transition-state theory on optB88-vdW//r2SCAN+rVV10 run on methylated amorphous SiO2 (a model of SiOCH), with 2.8 Si-CH3 and 1.4 OH per nm², H2 adsorbed on a full inhibitor layer of methanesulfonic acid (bound by MeSO3H + OH* → CH3SO3* + H2O; 0.7 per nm²), 1.45 nm² cell, gas at 10 Pa (remark: r2SCAN+rVV10 missed its lab check on layers' densities and losses; one patch of a glass that a learned potential made; the slab may have a lower form) finished: log10 of the equilibrium fractional coverage by the intact molecule, ignoring reactions (250 °C) = -6.3
r2SCAN+rVV10 run on otherwise H-covered Si(001)-2×1 with unrebonded SB steps, reaction NH3(g) → NH2* + H* (dissociative adsorption) at two neighbouring atoms of a step's edge (bare Si and bare Si), 4.73 nm² cell finished: length of the new N-Si bond in the product = 1.73 Å, length of the new H-Si bond in the product = 1.50 Å
transition-state theory on optB88-vdW//r2SCAN+rVV10 run on a-HfO₂ (6.7 OH/nm²), bis(cyclopentadienyl)dimethylhafnium adsorbed on a full inhibitor layer of (dimethylamino)trimethylsilane (bound by SiMe3(NMe2) + H* → SiC3H9* + C2H7N; 2.5 per nm²), 1.19 nm² supercell, gas pressure 10 Pa (remark: not checked against measurements; one patch of a glass that a learned potential made; with estimated vibrations) finished: log10 of the equilibrium fractional coverage by the intact molecule, ignoring reactions (250 °C) = -5.0
rev-vdW-DF2 run on reaction CHCHCHCCH* → CHCHCH* + CHC* on Si-terminated IrSi(011) (axes b < a < c) finished: C-C distance in the transition state (breaking bond) = 2.15 Å, magnitude of the transition state's imaginary frequency (rigid slab) = 348 cm-1, net Bader charge on the adsorbate in the transition state = -1.68 e, zero-point correction to the forward barrier = -0.10 eV
ωB97M-V/C-PCM//B3LYP-D4 run on wet-chemical scission of the organosilicate low-k model compound Si(OSiH₃)₂(CH₃)–OSiH₃ at its Si–O bond by HF combined with H₃PO₄ in aqueous medium, associative reaction path, 1 M etchant as a preformed complex, 3 added explicit waters (remark: this method missed its lab check) finished: Gibbs energy of the reactant complex relative to the separated reactants (25 °C) = 38.8 kJ/mol, Gibbs energy of the first transition state relative to the separated reactants (Si-F forms and H transfer, 25 °C) = 83.4 kJ/mol, Gibbs energy of the first intermediate relative to the separated reactants (adduct, 25 °C) = 78.1 kJ/mol, Gibbs energy of the second intermediate relative to the separated reactants (adduct, 25 °C) = 59.4 kJ/mol, Gibbs energy of the third transition state relative to the separated reactants (Si-O breaks, 25 °C) = 61.3 kJ/mol, Gibbs energy of the product complex relative to the separated reactants (25 °C) = 28.4 kJ/mol
ωB97X-D3(BJ) run on gaseous GaMeF2, name: difluoro(methyl)gallium finished: Hirshfeld charge on the Ga atom = 0.69 e, Hirshfeld charge on the methyl ligand = -0.06 e, Hirshfeld charge on each F atom = -0.31 e
B3LYP-D4/C-PCM run on reaction of [BF₃-OH]⁻ with HF in water that breaks the B-O bond of the anion, extra explicit H2O: 3, etchant: 1 mol/L, pathway: direct, no adduct (remark: this method missed its lab check) finished: Gibbs energy rise at 25 °C (between the two points that set ωB97M-V's barrier) = 116.5 kJ/mol
HISS run on trivalent silicon defect bonded to three Si atoms near the interface of ZrO₂/SiO₂ on Si(001), interface 4 (lower Si(001) face in contact with SiO₂), 0.7 Å into the Si (remark: one site in one model; the same calculation in HSE06 failed its lab check) finished: transition level above valence band of Si (+1/0) = 0.02 eV, transition level above valence band of Si (0/-1) = 1.12 eV